DFT results

Within r²SCAN+SOC, NbCu3 in P6_3/mmc is found to have a ΔE_f of 0.16 eV/atom. ZrTiAs2 in P6_3mc was studied in TM (remark: doubtful: it includes the strain energy of another functional's geometry), where its ΔE_f equals -1.12 eV/atom.